Calculated properties

AsInPt (space group F-43m, cubic) by r²SCAN+rVV10 → density ρ 10.52 g cm⁻³, E_compound − E_competing phases 255 meV atom⁻¹, E_coh 4.28 eV atom⁻¹, electronic density of states at the Fermi level N(E_F) 0.37 per eV per atom